Q: What does r2SCAN meta-GGA give for the (011) surface of Sc6Co5 in Immm?
A: The γ_surf is 1.6 J m⁻².

Task: estimate the r2SCAN meta-GGA result for the (1 1 0) surface of L12 ScGa3.
Answer: γ_surf 1.1 J m⁻²

Task: estimate the r2SCAN meta-GGA result for the (0 1 0) surface of Cd15Be8ZrO24 in P1.
Answer: γ_surf 0.8 J m⁻²

Task: estimate the r2SCAN meta-GGA result for the (1 1 0) surface of Na2CuTaSe4 in P-42m (remark: may be polar).
Answer: γ_surf 0.5 J m⁻²

Task: estimate the r²SCAN+rVV10 result for the (021) surface of Bi2TeSe5 in Cmcm.
Answer: γ_surf 0.2 J m⁻²

Q: What does r2SCAN meta-GGA give for the (1 0 2) surface of KCuSn3 in I4mm?
A: The γ_surf is 0.5 J m⁻².

Task: estimate the r2SCAN meta-GGA result for the (0 1 0) surface of Sr3Pd2P3 in Cmcm.
Answer: γ_surf 0.7 J m⁻²

Task: estimate the r²SCAN+rVV10 result for the (1 1 -1) surface of KRe2O4F7 in P2/c.
Answer: γ_surf 0.2 J m⁻²

Task: estimate the r2SCAN meta-GGA result for the (0 0 1) surface of Na2PbIn2O6 in C2/m (remark: may be polar).
Answer: γ_surf 1.5 J m⁻²

Task: estimate the r²SCAN+rVV10 result for the (11-20) surface of HgCdSeS in R3m.
Answer: γ_surf 0.4 J m⁻²

Task: estimate the r²SCAN+rVV10 result for the (1 0 2) surface of chalcopyrite BeSnAs2.
Answer: γ_surf 1.0 J m⁻²

Q: What does r2SCAN meta-GGA give for the (1 0 0) surface of GdCo2Ni2B in Cmmm?
A: The γ_surf is 2.1 J m⁻².

Task: estimate the r²SCAN+rVV10 result for the (3 3 -1) surface of MgCd2Se3 in Cc.
Answer: γ_surf 0.5 J m⁻²

Task: estimate the r2SCAN meta-GGA result for the (110) surface of NdNiSb in F-43m (no spin).
Answer: γ_surf 1.2 J m⁻²

Task: estimate the r²SCAN+rVV10 result for the (10-10) surface of La3CuGeSe7 in P6_3.
Answer: γ_surf 0.7 J m⁻²

Task: estimate the r2SCAN meta-GGA result for the (0 1 1) surface of Sc12MgCo5 in Immm.
Answer: γ_surf 1.3 J m⁻²

Q: What does r2SCAN meta-GGA give for the (0 0 1) surface of Fe5Ni6Ga in Immm?
A: The γ_surf is 2.3 J m⁻².

Task: estimate the r2SCAN meta-GGA result for the (2 2 1) surface of L12 ScIn3.
Answer: γ_surf 0.8 J m⁻²

Q: What does r²SCAN+D4 give for the (0 0 1) surface of VSe2I2 in C2/m?
A: The γ_surf is 0.1 J m⁻².

Task: estimate the r2SCAN meta-GGA result for the (21-30) surface of Ti2Ga in P6_3/mmc.
Answer: γ_surf 2.0 J m⁻²

Q: What does rev-vdW-DF2 give for the (1 0 0) surface of TiTe3 (titanium tritelluride) in P2_1/m?
A: The γ_surf is 0.3 J m⁻².

Q: What does r²SCAN+rVV10 give for the (111) surface of Rb3BP2 in C2/c?
A: The γ_surf is 0.3 J m⁻².

Q: What does r²SCAN+rVV10 give for the (3 1 1) surface of α-elemental tin in Fd-3m?
A: The γ_surf is 0.9 J m⁻².
In experiments on Sn (I41/amd), the mean surface energy is 0.69 J/m².

Task: estimate the r2SCAN meta-GGA result for the (0 0 1) surface of γ-calcium orthosilicate in Pnma.
Answer: γ_surf 1.2 J m⁻²